Simulation summary

Task: estimate the HSE03 result for the (11-20) surface of Pt3CuAl6 in P3m1 (4.2 Å film) (remark: doubtful).
Answer: density of states within about 0.2 eV of the Fermi level 0.367 states/eV per atom

Q: What does r²SCAN+SOC give for the (10-10) facet of GaIrZn in P-62m (thickness t = 20.5 Å)?
A: The density of states within about 0.2 eV of the Fermi level is 0.382 states/eV per atom.

Task: estimate the vdW-DF2 result for a (100) thin film of Ge2LaPdSi (thickness t ≈ 11 Å (ordered-cell indices), Y substitution at the outermost La sites).
Answer: density of states within about 0.2 eV of the Fermi level 0.350 states/eV per atom

Task: estimate the LDA result for the (010) surface of Hf4TiC2N3 in Immm (9.0 Å film).
Answer: density of states within about 0.2 eV of the Fermi level 0.241 states/eV per atom

Q: What does PBEsol give for the (110) surface of B2 GdAl in Pm-3m (7.6 Å film)?
A: The density of states within about 0.2 eV of the Fermi level is 1.139 states/eV per atom, the spin polarisation near the Fermi level is -8.97 % and the largest spin moment on one atom is 6.917 μB.

Q: What does HSE06 give for the (010) facet of CaIn2Ni2 in C2/m (thickness t = 7.9 Å)?
A: The density of states within about 0.2 eV of the Fermi level is 0.464 states/eV per atom.

Task: estimate the PBEsol+SOC result for Fe3RhCo2 in P4/mmm.
Answer: density of states within about 0.2 eV of the Fermi level 0.892 states/eV per atom, largest spin moment on one atom 2.868 μB and largest orbital moment on one atom, in size 0.066 μB

Q: What does r²SCAN+rVV10 give for Heusler GaNi2Sc?
A: The density of states within about 0.2 eV of the Fermi level is 0.581 states/eV per atom and the mean Fermi velocity is 4.853 10⁵ m/s.

Task: estimate the r²SCAN+SOC result for N4TaW3 in P-6m2.
Answer: density of states within about 0.2 eV of the Fermi level 0.442 states/eV per atom

Q: What does r²SCAN+SOC give for the (010) surface of Pt4Pd3 in Immm (9.8 Å film)?
A: The density of states within about 0.2 eV of the Fermi level is 1.608 states/eV per atom.

Q: What does PBEsol give for the (11-20) surface of CoAgAl2 in P-3m1 (8.5 Å film)?
A: The density of states within about 0.2 eV of the Fermi level is 0.625 states/eV per atom, the spin polarisation near the Fermi level is -29.11 % and the largest spin moment on one atom is 0.900 μB.

Q: What does WC give for MoNb2V in F-43m?
A: The density of states within about 0.2 eV of the Fermi level is 1.211 states/eV per atom and the mean Fermi velocity is 4.892 10⁵ m/s.

Q: What does vdW-DF-cx give for the (100) facet of SbSiTi in P4/nmm (thickness t = 5.4 Å)?
A: The density of states within about 0.2 eV of the Fermi level is 0.802 states/eV per atom.

Task: estimate the PBEsol result for the (11-20) facet of BiGa4In in P6/mmm (thickness t = 11.8 Å) (remark: doubtful).
Answer: density of states within about 0.2 eV of the Fermi level 0.475 states/eV per atom

Task: estimate the HSE06 result for a (11-20) thin film of OZr3 (~11 Å thick, outermost Zr replaced by Sn).
Answer: density of states within about 0.2 eV of the Fermi level 0.422 states/eV per atom

Task: estimate the r2SCAN result for the (100) facet of AgCu2Mg in I4/mmm (thickness t = 7.7 Å) (remark: doubtful).
Answer: density of states within about 0.2 eV of the Fermi level 0.295 states/eV per atom

Q: What does PBEsol give for the (001) surface of FeCoNi in Pnma (14.9 Å film)?
A: The density of states within about 0.2 eV of the Fermi level is 1.020 states/eV per atom, the spin polarisation near the Fermi level is -66.41 % and the largest spin moment on one atom is 2.945 μB.

Task: estimate the r2SCAN result for the (110) facet of GeRu4Si3 in P4/mmm (thickness t = 8.3 Å).
Answer: density of states within about 0.2 eV of the Fermi level 0.383 states/eV per atom

Q: What does PBEsol give for the (010) facet of AlLa2Si in Pmc21 (thickness t = 18.2 Å)?
A: The density of states within about 0.2 eV of the Fermi level is 1.105 states/eV per atom.

Q: What does rVV10 give for PtSSe in Cm?
A: The density of states within about 0.2 eV of the Fermi level is 0.094 states/eV per atom.

Task: estimate the r2SCAN result for Ti4SnBiN2 in P-6m2.
Answer: density of states within about 0.2 eV of the Fermi level 0.589 states/eV per atom

Q: What does BEEF-vdW give for a (110) thin film of GaMgSc (~9 Å thick, outermost Sc replaced by La)?
A: The density of states within about 0.2 eV of the Fermi level is 0.443 states/eV per atom.

Task: estimate the r²SCAN+rVV10 result for the (10-10) surface of Ca3NiAl3Si2 in P-62m (17.7 Å film).
Answer: density of states within about 0.2 eV of the Fermi level 0.533 states/eV per atom

Q: What does AM05 give for the (110) facet of BaLa2Zn3 in P4/mmm (thickness t = 10.7 Å) (remark: doubtful)?
A: The density of states within about 0.2 eV of the Fermi level is 0.869 states/eV per atom.

Task: estimate the LDA result for Fe2InNb in Fm-3m.
Answer: density of states within about 0.2 eV of the Fermi level 0.368 states/eV per atom and mean Fermi velocity 1.709 10⁵ m/s

Task: estimate the PBEsol result for the (100) facet of Al3Nb2 in C2/m (thickness t = 10.4 Å).
Answer: density of states within about 0.2 eV of the Fermi level 0.526 states/eV per atom

Q: What does HSE12 give for the (110) surface of NbV2Mo in P4/mmm (8.7 Å film)?
A: The density of states within about 0.2 eV of the Fermi level is 0.696 states/eV per atom.

Task: estimate the MS-B86bl result for a (001) thin film of Nb8Pd (t_film ≈ 14 Å, surface ∥ parent {110}_cubic, outermost Nb → Ta).
Answer: density of states within about 0.2 eV of the Fermi level 1.016 states/eV per atom

Q: What does r2SCAN give for the (110) facet of Al4PtRh3 in P4/mmm (thickness t = 6.2 Å)?
A: The density of states within about 0.2 eV of the Fermi level is 0.490 states/eV per atom.

Task: estimate the r2SCAN result for the (001) facet of MoO6V2 in P42/mnm (thickness t = 8.2 Å).
Answer: density of states within about 0.2 eV of the Fermi level 0.542 states/eV per atom

Task: estimate the LDA result for Mg4IrPtIn2 in P-6m2.
Answer: density of states within about 0.2 eV of the Fermi level 0.496 states/eV per atom

Q: What does PBEsol give for MgN2V in R-3m?
A: The density of states within about 0.2 eV of the Fermi level is 0.572 states/eV per atom, the mean Fermi velocity is 2.949 10⁵ m/s, the spin polarisation near the Fermi level is 8.60 %, the shear modulus (Hill average) is 169.1 GPa, the Young's modulus (Hill average) is 406.7 GPa and the elastic constant C11 is 468.7 GPa.